r2SCAN+rVV10 gives Ba₃LaZr₂Ti₂N₈ (C2/m) a contrast of the reflectance between polarisations at 1550 nm of 62 points.